Relaxed structures from a DFT study of As on N's site at the perfect screw dislocation in BN (F-43m)

They can include metastable forms and reference structures, such as a clean host or a free molecule. Learned potentials proposed many of the starting structures, and made any amorphous part.

Carriers that the clean core traps (288 B and 288 N atoms, charge +1, net moment 1 μB), relaxed in r2SCAN:
576
Lattice="13.5706 -12.5353 1.2763 13.1723 12.5353 -1.2763 0 0 10.2107" pbc="T T T"
N 7.884 5.993 -0.603
B 9.375 6.499 -0.477
N 9.375 8.05 -0.454
N 10.878 3.887 -0.351
N 16.784 6.029 -0.358
B 18.263 6.554 -0.434
N 15.316 3.932 -0.273
B 12.353 4.422 -0.31
B 16.784 4.471 -0.328
N 12.346 5.985 -0.334
B 13.82 6.522 -0.31
N 13.813 8.086 -0.285
B 10.853 8.578 -0.339
B 15.283 8.623 -0.279
N 10.847 10.136 -0.253
N 13.874 1.825 -0.155
B 15.327 2.369 -0.191
N 15.265 10.19 -0.2
B 12.304 10.68 -0.17
N 12.475 -0.289 0.031
N 16.869 -0.234 0.025
B 9.512 0.199 0.008
B 25.092 0.227 0.011
B 2.739 0.286 0.023
B 13.916 0.257 -0.016
B 16.922 -1.807 0.194
N 8.153 -0.387 0.245
B 7.04 0.392 0.244
N 2.706 1.852 0.167
N 11.047 -2.399 0.252
B 4.155 2.4 0.251
N 4.158 3.953 0.341
B 19.946 -3.904 0.513
N 19.945 -2.338 0.466
B 8.081 -1.868 0.481
N 7.129 1.862 0.511
B 22.022 2.333 0.48
N 22.011 3.892 0.51
B 5.636 4.476 0.459
B 7.13 6.533 0.605
B 6.575 -3.904 0.763
N 6.573 -2.338 0.81
B 21.453 -1.868 0.795
N 20.501 1.862 0.764
B 8.65 2.333 0.796
N 8.64 3.892 0.766
B 19.007 4.476 0.817
N 10.121 5.971 0.846
N 19.012 6.026 0.794
N 5.088 -4.42 0.862
N 17.53 3.953 0.935
B 10.129 4.412 0.867
B 11.601 6.501 0.921
B 16.038 6.545 0.941
N 11.597 8.061 0.948
N 21.525 -0.387 1.031
B 20.411 0.393 1.032
B 17.526 2.401 1.025
N 13.101 3.907 0.999
B 14.57 4.447 0.993
N 14.564 6.009 0.966
N 16.032 8.109 0.964
B 13.067 8.599 1.003
B 3.55 -1.807 1.082
N 11.661 1.799 1.081
N 16.077 1.852 1.109
B 13.119 2.342 1.08
N 13.053 10.163 1.083
B 14.509 10.706 1.12
N 25.846 -0.289 1.245
N 10.29 -0.318 1.343
N 14.67 -0.261 1.3
N 3.497 -0.234 1.252
N 19.07 -0.206 1.301
B 11.72 0.227 1.266
B 22.884 0.2 1.268
B 0.545 0.257 1.292
B 4.917 0.326 1.333
B 16.11 0.286 1.253
B 14.708 -1.829 1.433
N 11.86 -10.736 1.472
B 13.319 -10.194 1.472
B 13.266 -3.936 1.549
N 13.252 -2.372 1.469
B 10.3 -1.88 1.526
N 4.904 1.88 1.525
N 13.301 -8.628 1.553
B 14.769 -8.089 1.559
N 14.764 -6.526 1.587
B 11.8 -6.034 1.631
B 16.237 -5.99 1.611
N 11.796 -4.474 1.604
N 16.232 -4.427 1.589
B 17.707 -3.898 1.631
N 17.69 -2.326 1.551
B 19.157 -1.798 1.583
N 22.799 1.778 1.598
B 10.328 -8.123 1.685
N 10.32 -6.564 1.707
N 8.836 -2.42 1.701
B 6.361 2.412 1.708
N 19.211 -6.509 1.759
B 8.829 -3.955 1.773
N 6.387 3.944 1.785
B 7.329 -6.003 1.947
N 20.702 -4.446 1.874
B 21.256 4.439 1.875
N 7.33 -4.446 1.955
N 19.758 3.944 2.044
B 7.884 4.438 1.954
N 7.884 5.993 1.95
B 22.2 -3.956 2.056
N 22.207 -2.42 2.128
B 19.732 2.413 2.121
B 9.375 6.499 2.076
B 18.263 6.554 2.119
N 9.375 8.05 2.099
B 4.336 -3.898 2.198
B 5.785 -1.797 2.246
N 9.428 1.778 2.231
N 10.878 3.887 2.201
B 12.353 4.422 2.243
B 16.784 4.471 2.224
N 12.346 5.985 2.219
N 16.784 6.029 2.195
B 13.82 6.522 2.243
B 10.853 8.578 2.214
N 4.318 -2.326 2.278
B 23.672 -1.88 2.303
N 18.276 1.88 2.304
B 10.898 2.319 2.282
N 15.316 3.932 2.279
N 13.813 8.086 2.268
B 15.283 8.623 2.274
N 10.847 10.136 2.3
N 13.874 1.825 2.398
B 15.327 2.369 2.362
N 15.265 10.19 2.352
B 12.304 10.68 2.383
N 1.299 -0.261 2.528
N 23.661 -0.318 2.486
N 5.699 -0.206 2.528
B 13.916 0.257 2.536
B 18.288 0.327 2.495
N 12.475 -0.289 2.584
N 16.868 -0.234 2.577
B 9.512 0.199 2.561
B 25.091 0.227 2.563
B 2.739 0.286 2.576
N 14.073 -10.71 2.707
B 15.526 -10.166 2.743
B 12.503 -1.856 2.722
B 16.922 -1.807 2.747
N 2.706 1.852 2.72
B 11.097 -10.216 2.823
N 15.515 -8.603 2.826
N 14.012 -4.45 2.837
B 15.482 -3.913 2.831
N 11.047 -2.399 2.805
N 15.464 -2.346 2.753
N 8.153 -0.387 2.797
B 7.04 0.392 2.797
B 4.155 2.4 2.804
N 11.077 -8.648 2.904
B 12.553 -8.113 2.862
B 16.983 -8.064 2.881
N 12.545 -6.55 2.886
N 16.983 -6.506 2.91
B 14.019 -6.013 2.862
B 11.052 -3.957 2.891
N 4.158 3.953 2.893
B 9.574 -6.036 3.029
B 18.462 -5.982 2.987
N 9.574 -4.486 3.006
N 18.46 -4.42 2.966
N 19.945 -2.338 3.019
B 8.081 -1.868 3.034
B 22.022 2.333 3.033
B 5.636 4.476 3.012
B 19.946 -3.904 3.066
N 7.129 1.862 3.064
N 22.011 3.892 3.063
N 8.083 -6.543 3.155
B 7.13 6.533 3.158
B 6.575 -3.904 3.315
B 21.453 -1.868 3.347
N 20.501 1.862 3.317
B 8.65 2.333 3.348
N 8.64 3.892 3.319
N 19.012 6.026 3.346
N 5.088 -4.42 3.415
N 6.573 -2.338 3.363
B 10.129 4.412 3.419
B 19.007 4.476 3.37
N 10.121 5.971 3.398
N 17.53 3.953 3.488
B 14.57 4.447 3.546
N 14.564 6.009 3.518
B 11.601 6.501 3.474
B 16.038 6.545 3.494
N 11.597 8.061 3.501
N 16.032 8.109 3.517
B 3.55 -1.807 3.634
N 21.524 -0.387 3.583
B 20.411 0.392 3.584
N 11.661 1.799 3.633
B 13.119 2.342 3.633
B 17.526 2.401 3.578
N 13.101 3.907 3.552
B 13.067 8.599 3.556
N 13.053 10.163 3.636
N 16.077 1.852 3.661
B 14.509 10.706 3.672
N 25.846 -0.289 3.798
N 3.497 -0.234 3.804
B 11.72 0.227 3.818
B 22.884 0.2 3.82
B 0.545 0.257 3.845
B 16.11 0.286 3.806
N 10.29 -0.318 3.896
N 14.67 -0.261 3.853
N 19.07 -0.206 3.853
B 4.917 0.326 3.886
N 11.86 -10.736 4.024
B 13.319 -10.194 4.025
N 13.252 -2.372 4.022
B 14.708 -1.829 3.985
N 13.301 -8.628 4.106
B 14.769 -8.089 4.112
N 14.764 -6.526 4.139
N 16.232 -4.427 4.141
B 13.266 -3.936 4.102
N 17.69 -2.326 4.103
B 10.3 -1.88 4.078
B 19.157 -1.797 4.136
N 4.904 1.88 4.078
B 10.328 -8.123 4.238
B 11.8 -6.034 4.184
B 16.237 -5.99 4.164
N 11.796 -4.474 4.157
B 17.707 -3.898 4.183
N 22.799 1.778 4.15
N 10.32 -6.564 4.259
N 19.211 -6.509 4.311
B 8.829 -3.955 4.325
N 8.836 -2.42 4.253
B 6.361 2.412 4.261
N 6.387 3.944 4.337
N 20.702 -4.446 4.427
B 21.256 4.439 4.427
B 7.329 -6.003 4.5
N 7.33 -4.446 4.507
B 7.884 4.438 4.507
N 7.884 5.993 4.503
B 22.2 -3.955 4.609
N 19.758 3.944 4.597
B 9.375 6.499 4.629
N 22.207 -2.42 4.681
B 19.732 2.413 4.673
N 16.784 6.029 4.747
B 18.263 6.554 4.671
N 9.375 8.05 4.651
B 4.336 -3.898 4.751
N 4.318 -2.326 4.831
B 5.785 -1.797 4.798
N 9.428 1.778 4.784
B 10.898 2.319 4.835
N 10.878 3.887 4.754
N 15.316 3.932 4.832
B 12.353 4.422 4.796
B 16.784 4.471 4.777
N 12.346 5.985 4.771
B 13.82 6.522 4.795
N 13.813 8.086 4.821
B 10.852 8.578 4.766
B 15.283 8.623 4.826
B 23.672 -1.88 4.856
N 18.275 1.88 4.856
B 15.327 2.369 4.915
N 10.847 10.136 4.853
N 15.265 10.19 4.905
B 12.304 10.68 4.935
N 23.661 -0.318 5.038
B 18.288 0.327 5.048
N 13.874 1.825 4.951
N 1.299 -0.261 5.081
N 12.475 -0.289 5.136
N 5.699 -0.206 5.081
N 16.868 -0.234 5.13
B 9.512 0.199 5.114
B 25.091 0.227 5.116
B 2.739 0.286 5.128
B 13.916 0.257 5.089
N 14.073 -10.71 5.26
B 15.526 -10.166 5.296
N 15.464 -2.346 5.305
B 12.503 -1.856 5.275
B 16.922 -1.807 5.3
B 7.04 0.392 5.349
N 2.706 1.852 5.273
B 11.097 -10.216 5.375
N 15.515 -8.603 5.378
B 12.553 -8.113 5.414
B 16.983 -8.064 5.433
N 12.545 -6.55 5.439
B 14.019 -6.013 5.415
N 14.012 -4.45 5.39
B 11.052 -3.957 5.444
B 15.482 -3.913 5.384
N 11.047 -2.399 5.358
N 8.153 -0.387 5.35
B 4.155 2.4 5.357
N 4.158 3.953 5.446
N 11.077 -8.648 5.456
N 16.983 -6.506 5.463
B 18.462 -5.982 5.539
N 18.46 -4.42 5.519
B 9.574 -6.036 5.582
N 9.574 -4.486 5.559
B 19.946 -3.904 5.619
N 19.945 -2.338 5.571
B 8.081 -1.868 5.587
N 7.129 1.862 5.617
B 22.022 2.334 5.586
N 22.011 3.892 5.615
B 5.636 4.476 5.564
N 8.083 -6.543 5.708
B 7.13 6.533 5.711
B 6.575 -3.904 5.868
N 6.574 -2.338 5.915
B 21.453 -1.868 5.9
N 20.501 1.862 5.87
B 8.65 2.333 5.901
N 8.64 3.892 5.871
B 19.007 4.476 5.922
N 19.012 6.026 5.899
N 5.088 -4.42 5.968
N 17.53 3.953 6.041
B 10.129 4.412 5.972
N 10.121 5.971 5.951
B 11.601 6.501 6.026
B 16.038 6.545 6.046
N 21.524 -0.387 6.136
B 20.411 0.393 6.137
B 17.526 2.401 6.13
N 13.101 3.907 6.104
B 14.57 4.447 6.098
N 14.564 6.009 6.071
N 11.597 8.061 6.054
N 16.032 8.109 6.069
B 13.067 8.599 6.108
B 3.55 -1.807 6.187
N 11.661 1.799 6.186
N 16.077 1.853 6.214
B 13.119 2.342 6.185
N 13.053 10.163 6.188
B 14.509 10.706 6.225
N 10.29 -0.318 6.448
N 14.67 -0.261 6.406
N 25.846 -0.289 6.35
N 3.497 -0.234 6.357
N 19.07 -0.206 6.406
B 11.72 0.227 6.371
B 22.884 0.2 6.373
B 0.545 0.257 6.398
B 4.917 0.326 6.439
B 16.11 0.286 6.358
B 14.708 -1.829 6.538
N 11.86 -10.736 6.577
B 13.319 -10.194 6.578
N 13.252 -2.372 6.575
B 10.3 -1.88 6.631
N 4.904 1.88 6.631
N 13.301 -8.628 6.659
B 14.769 -8.089 6.665
N 14.764 -6.526 6.692
B 11.8 -6.034 6.737
B 16.237 -5.99 6.717
N 11.796 -4.474 6.709
N 16.232 -4.427 6.694
B 13.266 -3.936 6.655
B 17.707 -3.898 6.736
N 17.69 -2.326 6.656
B 19.156 -1.797 6.688
N 22.799 1.778 6.703
B 10.328 -8.123 6.791
N 10.32 -6.564 6.812
N 8.836 -2.42 6.806
B 6.361 2.412 6.813
N 19.211 -6.509 6.864
B 8.829 -3.955 6.878
N 6.387 3.944 6.89
N 20.702 -4.446 6.98
B 21.256 4.439 6.98
B 7.329 -6.003 7.052
N 7.33 -4.446 7.06
N 19.758 3.944 7.149
B 7.884 4.438 7.059
N 7.884 5.993 7.055
B 22.2 -3.955 7.161
N 22.207 -2.42 7.233
B 19.732 2.413 7.226
B 9.375 6.499 7.181
B 18.263 6.554 7.224
N 9.375 8.05 7.204
B 4.336 -3.898 7.303
N 9.428 1.778 7.336
N 10.878 3.887 7.307
B 12.353 4.422 7.348
B 16.784 4.471 7.33
N 12.346 5.985 7.324
N 16.784 6.029 7.3
B 13.82 6.522 7.348
B 10.853 8.578 7.319
N 4.318 -2.326 7.383
B 23.672 -1.88 7.409
B 5.785 -1.797 7.351
N 18.275 1.88 7.409
B 10.898 2.319 7.388
N 15.316 3.932 7.385
N 13.813 8.086 7.373
B 15.283 8.623 7.379
N 10.847 10.136 7.405
N 13.874 1.825 7.503
B 15.327 2.369 7.467
N 15.265 10.19 7.458
B 12.304 10.68 7.488
N 1.299 -0.261 7.634
N 23.661 -0.318 7.591
N 5.699 -0.206 7.634
B 13.916 0.257 7.642
B 18.288 0.327 7.601
N 12.475 -0.289 7.689
N 16.868 -0.234 7.683
B 9.512 0.199 7.666
B 25.091 0.227 7.668
B 2.739 0.286 7.681
N 14.073 -10.71 7.812
B 15.526 -10.166 7.848
B 12.503 -1.856 7.828
N 2.706 1.852 7.825
B 11.097 -10.216 7.928
N 15.515 -8.603 7.931
N 14.012 -4.45 7.942
B 15.482 -3.913 7.937
N 11.047 -2.399 7.91
N 15.464 -2.346 7.858
B 16.922 -1.807 7.852
N 8.153 -0.387 7.903
B 7.04 0.392 7.902
B 4.155 2.4 7.909
N 11.077 -8.648 8.009
B 12.553 -8.113 7.967
B 16.983 -8.064 7.986
N 12.545 -6.55 7.992
N 16.983 -6.506 8.016
B 14.019 -6.013 7.968
B 11.052 -3.957 7.997
N 4.158 3.953 7.999
B 9.574 -6.036 8.134
B 18.462 -5.982 8.092
N 9.574 -4.486 8.112
N 18.46 -4.42 8.072
N 19.945 -2.338 8.124
B 8.081 -1.868 8.139
B 22.022 2.334 8.138
B 5.636 4.476 8.117
B 19.946 -3.904 8.171
N 7.129 1.862 8.169
N 22.011 3.892 8.168
N 8.083 -6.543 8.26
B 7.13 6.533 8.263
B 6.575 -3.904 8.421
N 20.501 1.862 8.422
N 8.64 3.892 8.424
N 5.088 -4.42 8.52
N 6.573 -2.338 8.468
B 21.453 -1.868 8.453
B 8.65 2.333 8.454
B 10.129 4.412 8.525
B 19.007 4.476 8.475
N 10.121 5.971 8.504
N 19.012 6.026 8.452
N 17.53 3.953 8.593
N 14.564 6.009 8.624
B 11.601 6.501 8.579
B 16.038 6.545 8.599
N 11.597 8.061 8.606
N 16.032 8.109 8.622
B 3.55 -1.807 8.74
N 21.525 -0.387 8.69
B 20.411 0.393 8.69
N 11.661 1.799 8.739
B 13.119 2.342 8.738
B 17.526 2.401 8.683
N 13.101 3.907 8.657
B 14.57 4.447 8.651
B 13.067 8.599 8.661
N 13.053 10.163 8.741
N 16.077 1.852 8.767
B 14.509 10.706 8.778
N 25.846 -0.289 8.903
N 3.497 -0.234 8.91
B 11.72 0.227 8.924
B 22.884 0.2 8.926
B 16.11 0.286 8.911
N 10.29 -0.318 9.001
N 14.67 -0.261 8.959
N 19.07 -0.205 8.959
B 0.545 0.257 8.95
B 4.917 0.326 8.991
N 11.86 -10.736 9.13
B 13.319 -10.194 9.13
N 13.252 -2.372 9.127
B 14.708 -1.829 9.091
N 13.301 -8.628 9.211
B 14.769 -8.089 9.217
N 14.764 -6.526 9.245
N 16.232 -4.427 9.247
B 13.266 -3.936 9.207
N 17.69 -2.326 9.209
B 10.3 -1.88 9.183
B 19.157 -1.797 9.241
N 4.904 1.88 9.183
B 10.328 -8.123 9.344
B 11.8 -6.034 9.289
B 16.237 -5.99 9.269
N 11.796 -4.474 9.262
B 17.707 -3.898 9.289
N 22.799 1.778 9.256
N 10.32 -6.564 9.365
N 19.211 -6.509 9.417
B 8.829 -3.955 9.431
N 8.836 -2.42 9.359
B 6.361 2.412 9.366
N 6.387 3.944 9.443
N 20.702 -4.446 9.532
B 21.256 4.439 9.532
B 7.329 -6.003 9.605
N 7.33 -4.446 9.613
B 7.884 4.438 9.612
B 22.2 -3.956 9.714
N 19.758 3.944 9.702
N 22.207 -2.42 9.786
B 19.732 2.413 9.779
B 4.336 -3.898 9.856
N 4.318 -2.326 9.936
B 5.785 -1.797 9.904
N 9.428 1.778 9.889
B 10.898 2.319 9.94
B 23.672 -1.88 9.961
N 18.276 1.88 9.962
N 23.661 -0.318 10.144
N 1.299 -0.261 10.186
N 5.699 -0.206 10.186
B 18.288 0.327 10.153
N 14.073 -10.71 10.365
B 15.526 -10.166 10.401
N 15.464 -2.346 10.411
B 12.503 -1.856 10.381
B 11.097 -10.216 10.481
N 15.515 -8.603 10.484
B 12.553 -8.113 10.52
B 16.983 -8.064 10.539
N 12.545 -6.55 10.544
B 14.019 -6.013 10.52
N 14.012 -4.45 10.495
B 11.052 -3.957 10.549
B 15.482 -3.913 10.489
N 11.077 -8.648 10.562
N 16.983 -6.506 10.568
B 18.462 -5.982 10.645
N 18.46 -4.42 10.624
B 9.574 -6.036 10.687
N 9.574 -4.486 10.664
N 8.083 -6.543 10.813
